{"formula": "4H-SiC", "case": "lithium atom occupying a carbon lattice site, on the 2a site with 4 Si neighbours at a mean 1.89 Å", "xc": "DD-RSH-CAM", "nearest-neighbour Li–C distance, charge state 0 [Å]": 1.91, "Δr(Li) from the lattice site, q = 0 [Å]": 1.68, "nearest-neighbour Li–C distance, charge state -1 [Å]": 2.01, "Δr(Li) from the lattice site, q = -1 [Å]": 1.48}
{"formula": "amorphous HfO2 surface at a coverage of 6.7 OH per nm²", "case": "C atom (bonded to 3 H and Si; one of 3 alike) of intact adsorbed SiMe3(OEt), coverage 0.84 per nm²", "xc": "HSE06 ΔSCF on r²SCAN+rVV10 geometries", "remark": "its lab check passed, but had no case like this; one small patch, and a learned potential made the glass", "C 1s binding energy (referenced to the vacuum level of the adsorbate-free surface, calibrated to one measured line) [eV]": 288.85}
{"formula": "adsorbed SiH2SiH2 on the Si-terminated (011) facet of PtSi (axes chosen so that b < a < c)", "xc": "rev-vdW-DF2", "remark": "this method missed its lab check", "energy of formation from SiH4(g) and H2(g) [eV]": -1.51}
{"formula": "a parallel bilayer of MoSe2 on WSe2 in AbA CaC stacking", "case": "sites lettered from the bottom, anions in capitals, strained to a common lattice, in an applied vertical field D/ε0, positive upward, atoms held fixed, steps are vacuum above minus below, without the applied field's own drop", "xc": "r²SCAN+rVV10", "remark": "not checked against measurements", "electrostatic potential step at D/ε_0 = -2 V/nm [mV]": -2207.9, "electrostatic potential step at D/ε_0 = -1 V/nm [mV]": -1097.3, "electrostatic potential step at D/ε_0 = -0.4 V/nm [mV]": -431.1, "electrostatic potential step at D/ε_0 = 0 V/nm [mV]": 12.8, "electrostatic potential step at D/ε_0 = 0.4 V/nm [mV]": 456.7, "electrostatic potential step at D/ε_0 = 1 V/nm [mV]": 1122.6}
{"formula": "clean W(110) surface", "case": "N atom (bonded to 2 C and Hf, and to W of the surface; one of 3 alike) of intact adsorbed Hf(NMe2)4, coverage 0.88 per nm²", "xc": "r²SCAN ΔSCF on r²SCAN+rVV10 geometries", "remark": "not checked against measurements; at best metastable, as a reacted form is lower", "N 1s core-level shift relative to N bonded to 2 C and Hf in gas-phase Hf(NMe2)4 (adsorbate-free surface's work function added) [eV]": 0.66, "initial-state contribution to the N 1s core-level shift relative to N bonded to 2 C and Hf in gas-phase Hf(NMe2)4, with the work function of the adsorbate-free surface added [eV]": 2.78, "final-state (screening) part of the N 1s shift (relative to N bonded to 2 C and Hf in gaseous Hf(NMe2)4, after adding the adsorbate-free surface's work function) [eV]": -2.12}
{"formula": "the gas-phase dissociative ionization e⁻ + SnMe2 → SnMe⁺ + CH3 + 2 e⁻", "xc": "CCSD(T)//ωB97X-D3(BJ)", "remark": "not checked against measurements", "0 K thermochemical threshold energy [eV]": 9.14}
{"formula": "amorphous Ga-Zn oxide (Ga:Zn = 2:1)", "case": "H atom (neighbours Zn at 1.75 Å (which has 3 O), Ga at 1.88 Å (4 O); nearest O at 2.55 and 2.59 Å; H at 1.77 Å) with the most spin in its sphere at an O vacancy holding two H (charge +1; as two H on metals; the missing O was bonded to 2 Ga and 1 Zn; nearest metals Zn at 1.8 Å, Ga at 1.9 Å, Ga at 2.2 Å, Ga at 3.0 Å and Ga at 3.3 Å)", "xc": "HSE06 on r²SCAN geometries", "remark": "a learned potential made the glass; the structure isn't a minimum in HSE06; this form is never the stable one in HSE06", "¹H isotropic hyperfine coupling constant [MHz]": 744, "¹H A-tensor principal value (smallest by absolute value) [MHz]": 739, "¹H hyperfine coupling tensor principal component (intermediate in magnitude) [MHz]": 743, "principal value of A(¹H) with the largest magnitude [MHz]": 750}
{"formula": "SrCu2Ga", "sg": "R-3m, #166", "xc": "r²SCAN+SOC", "remark": "not checked against measurements", "ρ₀λ product along a (constant mean free path approximation) [×10⁻¹⁶ Ω m²]": 8.98, "resistivity–mean free path product for transport along c, constant-λ approximation [×10⁻¹⁶ Ω m²]": 48.3, "ρλ averaged over directions at constant λ [×10⁻¹⁶ Ω m²]": 12.3}
{"formula": "initially clean diamond(100)-(2×1) with symmetric dimers after adsorption of 7.9 F atoms per nm²", "case": "1.01 nm² cell", "xc": "HSE06//r²SCAN+rVV10", "remark": "r2SCAN+rVV10 missed its lab check on level shifts; r2SCAN+rVV10's magnetism here may be an artefact", "shift of the vacuum level from the unmodified surface, relative to the potential deep in the slab [eV]": 1.08}
{"formula": "Si(111), Cl-capped at every top Si atom, with F in place of 5.2 Cl per nm²", "case": "removal of one surface atom as SiF2(g), 1.15 nm² cell", "xc": "rev-vdW-DF2//r²SCAN+rVV10", "remark": "not checked against measurements; an upper bound; its electronic state is in doubt", "E_rem, lowest value among the sites found, any ligands sourced from the surface [eV]": 4.44}
{"formula": "a-TiO2 with a surface OH coverage of 4.1 per nm²", "case": "reaction [C4H9S]* + Ru(EtCp)2 → EtCp* + [C4H9S]Ru(EtCp) (Ru(EtCp)2 = bis(ethylcyclopentadienyl)ruthenium) at a full inhibitor layer of butanethiol (bound by BuSH + OH* → C4H9S* + H2O; 2.7 per nm²), 1.46 nm² cell", "xc": "optB88-vdW//r²SCAN+rVV10", "remark": "not checked against measurements; one patch of a glass that a learned potential made; the separated products may be too high", "reaction energy from the separated reactants to the separated products [eV]": 1.63}
{"formula": "Si:ZrO2 in the antipolar Pbca phase, 6.25 cation% Si", "case": "clamped to the polar phase's (001) plane at -2% biaxial strain, in its own lowest orientation, one quasi-random Zr30Si2O64 cell", "xc": "HSE06 on r²SCAN+rVV10 geometries", "remark": "not checked against measurements", "energy difference from the polar Pca2_1 film, E − E_film(Pca2_1) [meV per formula unit]": 10.3}
{"formula": "hydrogen–lutetium neutral-atom pair in isolation", "case": "lowest electronic state found, head-on collision, by centre-of-mass energy", "xc": "scalar-relativistic MP2", "remark": "not checked against measurements", "r_min at 1 eV [Å]": 1.244, "r_min at 3 eV [Å]": 1.155, "r_min at 10 eV [Å]": 0.972, "r_min at 30 eV [Å]": 0.757, "r_min at 100 eV [Å]": 0.536, "r_min at 300 eV [Å]": 0.3633}
{"formula": "rock-salt MgO with 8 Ca for Mg in 16 formula units", "case": "one quasi-random cell, stress-free, space group P1, pseudocubic axes a ≤ b ≤ c", "xc": "r²SCAN+rVV10", "remark": "not checked against measurements", "cell length a [Å]": 4.514, "cell length b [Å]": 4.515, "lattice parameter c [Å]": 4.516, "formula unit volume V_fu [Å³]": 23.01, "max. cell-angle deviation from 90° [degrees]": 0.3}
{"formula": "SiO2 on Si(001) under 1.5% biaxial tension", "case": "Si dangling bond (backed by three Si, a model of the Pb1 centre) near the interface, 1.1 Å into the Si from interface 1", "xc": "hybrid DFT (HSE06)", "remark": "one site in one model; this method failed its lab check", "vertical transition level relative to the Si valence band maximum, q = +1 → 0 [eV]": 0.37, "ionic relaxation energy in charge state 0 after a vertical transition from charge state +1 [eV]": 0.33, "vertical transition level relative to the Si valence band maximum, q = 0 → +1 [eV]": -0.25, "ionic relaxation energy in charge state +1 after a vertical transition from charge state 0 [eV]": 0.29, "ΔQ between the relaxed geometries of charge states +1 and 0 [amu^½ Å]": 2.8}
{"formula": "SiBrN(CH3)2 on the Si-terminated (111) surface of C54-phase TiSi2", "xc": "RPBE//rev-vdW-DF2", "remark": "the same calculation in rev-vdW-DF2 missed its lab check", "formation energy relative to CH4(g), NH3(g), SiH4(g), HBr(g) and H2(g) [eV]": 1.31}
{"formula": "β-Ga2O3 (C2/m) with In on 1.67% of the Ga sites (6.3×10²⁰ cm⁻³)", "case": "periodic array of neutral dopants, site beside 6 O, at the undoped r2SCAN lattice, no spin-orbit coupling", "xc": "LAK on r²SCAN geometries", "remark": "not checked against measurements", "impurity scattering potential for electrons (rms matrix element times cell volume) at q = 0.56 Å⁻¹ and 0.92 eV from the conduction band edge [eV Å³]": 23}
{"formula": "wurtzite GaN with 12.5% Zn and 12.5% Hf on the cation sublattice", "case": "stress-free, one quasi-random Ga36Zn6Hf6N48 cell, uniform polarization reversal through the layered hexagonal structure", "xc": "DFT (r2SCAN)", "remark": "not checked against measurements", "activation barrier for ferroelectric switching [meV per formula unit]": 320.4, "energy of the polarization-reversed state with respect to the starting state, for a fixed dopant arrangement [meV per formula unit]": -3.3, "c-axis spontaneous polarization, half the polarization change on switching [μC/cm2]": 124.5}
{"formula": "the aqueous oxidation of the Si-Sn bond of SiF3-SnH3 (a cluster model of SiGeSn) by HO2⁻", "case": "3 further explicit waters, etchant at 1 mol/L, multistep oxidation", "xc": "ωB97M-V/C-PCM//B3LYP-D4", "remark": "this method missed its lab check", "reactant-complex free energy at 25 °C, referenced to the free reactants [kJ mol⁻¹]": 20.4, "G_rel of the Si–O bond-forming, H-transfer transition state TS1 (25 °C, zero at separated reactants) [kJ mol⁻¹]": 19.4, "G_rel of the 1st intermediate (adduct, T = 25 °C, referenced to separated reactants) [kJ mol⁻¹]": -72.6, "Gibbs free energy of TS2 (Si–Sn bond cleavage) relative to the separated reactants at 25 °C [kJ mol⁻¹]": -53.1, "G(INT2) − G(separated reactants) at 25 °C (bond broken, new group on the center) [kJ mol⁻¹]": -71.8, "relative Gibbs energy of IM3 at 25 °C (bond broken, new group bound to the center, separated reactants = 0) [kJ mol⁻¹]": -67.0}
{"formula": "alpha-Al2O3", "case": "calcium atom occupying an aluminum lattice site adjacent to a carbon atom occupying an aluminum lattice site, charge 0, C1 symmetry, local vibrational mode: the highest of 3, mainly a stretch of O-C", "xc": "HSE06 at r²SCAN's lattice", "remark": "its lab check passed, but had no case like this", "harmonic frequency [cm⁻¹]": 1623}
{"formula": "the reaction Mo(PhEt)* + O* → Mo(cyclo[C(CHCH3)CHCHCHCHCH])* + OH* on Mo(110)", "case": "PhEt: ethylbenzene", "xc": "rev-vdW-DF2", "remark": "this method missed its lab check", "activation energy relative to the separately adsorbed reactants [eV]": 1.24}
{"formula": "an O vacancy with added H near the interface of amorphous HfO2 on amorphous InGa3Zn2O8", "case": "1.0 Å into the amorphous HfO2 from interface 1", "xc": "HISS", "remark": "one site in one model; not checked against measurements", "hydrogen binding energy (positive when bound, relative to the free atom) for a charge-conserving reaction at q = +1 [eV]": 3.72}
{"formula": "free-standing (111) slab of polar orthorhombic (Pca21) ZrO2 with 5 cation layers", "case": "polar axis c, with 5 H2O taken up on each face per 46 Å² cell", "xc": "LDA on r²SCAN+rVV10 geometries", "remark": "the same calculation in r2SCAN+rVV10 missed its lab check; includes the effect of the field from its faces' net charge", "reaction energy per H2O taken up by the bare film (negative if exothermic) [eV]": -1.442}
{"formula": "H* transfer to an acac ligand of Ru(acac)2* giving Ru(acac)* + Hacac* on Ru(0001)", "case": "Hacac: acetylacetone (enol), acac: acetylacetonate", "xc": "optB88-vdW//rev-vdW-DF2", "remark": "the same calculation in rev-vdW-DF2 missed its lab check; the saddle is only one stage's, and another may be higher; DFT didn't follow the whole path", "activation energy relative to the separately adsorbed reactants [eV]": 1.80}